First-principles data

Q: What does DD-RSH-CAM give for an interstitial Ni atom in anatase titanium dioxide (remark: this charge state isn't settled)?
A: The nearest-neighbour Ni–O distance, charge state +4 is 1.82 Å, the nearest-neighbour Ni–O distance, charge state +2 is 1.94 Å and the nearest-neighbour Ni–O distance, charge state 0 is 1.93 Å.

Q: What does r2SCAN give for a Ni atom occupying a Zr lattice site in tetragonal zirconia (remark: this charge state isn't settled)?
A: The nearest-neighbour Ni–O distance, charge state -4 is 1.83 Å and the displacement of Ni from the lattice site in charge state -4 is 1.36 Å.

Task: estimate the r2SCAN result for a Ni atom occupying a Ba lattice site in tetragonal barium titanate (remark: the perfect host is probably unstable at 0 K).
Answer: nearest-neighbour Ni–O distance, charge state +2 1.79 Å, displacement of Ni from the lattice site in charge state +2 1.46 Å, nearest-neighbour Ni–O distance, charge state +1 1.80 Å, displacement of Ni from the lattice site in charge state +1 1.45 Å, nearest-neighbour Ni–O distance, charge state -1 2.01 Å and displacement of Ni from the lattice site in charge state -1 1.50 Å

Q: What does DD-RSH-CAM give for a Ni atom occupying a Ti lattice site in cubic perovskite strontium titanate (remark: this charge state isn't settled)?
A: The nearest-neighbour Ni–O distance, charge state 0 is 2.01 Å, the displacement of Ni from the lattice site in charge state 0 is 0.07 Å, the nearest-neighbour Ni–O distance, charge state -1 is 1.98 Å, the displacement of Ni from the lattice site in charge state -1 is 0.00 Å, the nearest-neighbour Ni–O distance, charge state -2 is 2.05 Å and the displacement of Ni from the lattice site in charge state -2 is 0.00 Å.